Computed values

| Compound | Case | Theory | Remark | log10(k_f/s⁻¹) at 200 °C | log10(k_f/s⁻¹) at 300 °C | log10(k_f/s⁻¹) at 400 °C |
|---|---|---|---|---|---|---|
| reaction Ru(chd)(CO)3* → Ru(cyclo[CH2CHCHCHCHCH])(CO)3* + H* on Ru(10-15) precovered with 1.2 chd per nm² | 1.69 nm² cell, chd: 1,3-cyclohexadiene | harmonic transition-state theory on optB88-vdW//rev-vdW-DF2 | the same calculation in rev-vdW-DF2 missed its lab check on clean surfaces' barriers; an adsorbed state may be short-lived; no saddle, as the path falls straight to the products; may be too fast, as any rise to the separated fragments isn't counted | 11.0 | 11.4 | 11.6 |
| elementary step SiBr2N(CH3)2* → SiBrN(CH3)2* + Br* on the Si-terminated (210) surface of HfSi (cell with b < c < a) | - | harmonic transition-state theory on RPBE//rev-vdW-DF2 | a bond is so stretched that an adsorbate may be little more than its pieces; no saddle was found on the path | 13.0 | 13.1 | 13.1 |